Computed values

| crystal | symmetry | case | functional | remark | distance from the Ga atom to its nearest neighbour, Se (charge 0) [Å] | displacement of the Ga atom from the lattice site (charge 0) [Å] |
|---|---|---|---|---|---|---|
| MgZnSe2 | P-4m2 | Ga on Zn's site, an ordered alloy | r2SCAN+rVV10 | this charge state isn't settled | 2.60 | 0.04 |